TlCu2TaTe4 (space group C2), temperature: 300 | r2SCAN+rVV10 | r2SCAN BTE lattice thermal conductivity along c at 300 K: 0.29 W/m·K
TaPd2 (space group Immm) | G0W0@r2SCAN | excited-electron lifetime at 2 eV from one-shot GW: 7.8 fs | G₀W₀ IMFP for 2 eV electrons: 2.6 nm | G₀W₀ IMFP for 5 eV electrons: 1.4 nm | τh at 2 eV (G₀W₀): 9.6 fs | inelastic mean free path (IMFP) of 2 eV holes from G₀W₀: 2.4 nm
LiBaYCd3Sb4 (space group P21/m), temperature: 600, bands: hse06, doping: 19 | Boltzmann transport in two models of scattering (r2SCAN's bands fitted to HSE06's, with spin-orbit coupling) | dual-sign Seebeck coefficient at 600 K: 0.0 μV K⁻¹
Li3CuS8 (space group C2/m) | r²SCAN | D_calc: 2.72 g cm⁻³ | signed distance to the hull of all other phases (positive above): 67 meV/atom | cohesion energy: 3.22 eV per atom | total DOS at the Fermi energy: 0.40 per eV per atom